BaPuO2N (P4/mmm, No. 123) / DFT (r2SCAN) / N_V (300 K) 6.5e+19 cm^-3 / valence-band separation E_v1 − E_v2 within the VBM spin channel 0.17 eV / absolute energy difference between the majority- and minority-spin VBMs 0.07 eV
RbSnClF2 (Cm, No. 8) / r2SCAN+rVV10 / energy separation ΔE to the next valence band 1.69 eV
SrCaNi4Sn2 (P-6m2, No. 187) / DFT (r2SCAN) / reflectance at 450 nm 44 % / reflectance at 550 nm 47 % / reflectance at 633 nm 44 % / reflectance at 650 nm 46 %
strontium selenite (Pnma, No. 62) / DFT (r2SCAN) / bulk modulus divided by modulus of rigidity 1.94 / v_l 4.51 km/s / shear wave velocity 2.49 km/s / mean sound velocity v_m 2.78 km/s / Debye temperature 333 K / κ_ph,min 0.86 W/(m K)
HfZr2Cu3Al3 (Amm2) / DFT (r2SCAN) / volume-specific absorption cross-section σ_abs/V of a small sphere in H₂O (400–700 nm) 14 μm²/μm³ / volume-specific absorption cross-section σ_abs/V of a small sphere in H₂O (700–1350 nm) 4.3 μm²/μm³
CsRbPtSe2 (Imm2) / r2SCAN+rVV10 / E_f -1.06 eV/atom
Li2CrO2F (P-3m1, No. 164) / r2SCAN+U / atomic volume 8.5 Å^3/atom
Y2CoIr3Si4 (P-4m2, No. 115) / DFT (r2SCAN) / Y 4d orbital occupancy per atom 2.1 / centre of gravity of the occupied Y 4d states with respect to the Fermi energy -2.96 eV / Co 3d orbital occupancy per atom 8.0 / centre of gravity of the occupied Co 3d states with respect to the Fermi energy -1.73 eV / Ir 5d orbital occupancy per atom 8.1 / centre of gravity of the occupied Ir 5d states with respect to the Fermi energy -3.57 eV